monoclinic Sn$_5$GeSe$_6$ (#12) by r²SCAN+rVV10 → Sn 5s orbital occupancy per atom 1.9, Sn 5s-band center vs. E$_F$ (occupied states) -6.41 eV, Sn 5p orbital occupancy per atom 1.8, Ge 4s orbital occupancy per atom 1.9, Ge 4s-band center vs. E$_F$ (occupied states) -7.71 eV, Ge 4p orbital occupancy per atom 1.9
monoclinic Ba$_2$Al$_2$Ge$_2$P (#12) by DFT (r2SCAN) → avg. Im ε$_{inter}$ for λ from 800 to 2500 nm 9.2